Simulation summary

hexagonal LaCuSn (P6₃/mmc, no. 194)
functional: r2SCAN
resistivity at 300 K: 33.5 μΩ cm

monoclinic Y₆C₃I₇ (Cm, no. 8)
functional: PBE
ratio of the highest to the middle plasma frequency: 6.5